| Compound | Space group | Case | Method | Remark | Highest phonon wavenumber at q = 0 (without LO–TO splitting) [cm-1] |
|---|---|---|---|---|---|
| B1 Ga1 P1 Sb1 | P3m1 | under an applied pressure of 6 GPa | GGA-PBEsol | without LO-TO splitting | 711 |